Computed values

Al2CuTi (Imm2), +4.5% uniaxial strain along [010]
functional: GGA-PBE
distance from Cu to its farthest first-shell neighbor: 3.038 angstrom

MnRbTe2 (I-4m2), -1.5% biaxial strain in the (001) plane
functional: GGA-PBEsol
remark: doubtful
energy relative to the unstrained structure: 0.689 meV atom⁻¹

AlGaN2 (P3m1), +1% uniaxial strain along [0001]
functional: GGA-PBEsol
remark: without LO-TO splitting
ω_max(Γ): 690 cm^-1

RbNa3F4 (Pm-3m)
functional: SevenNet-0 (machine-learned potential)
compression modulus: 37 GPa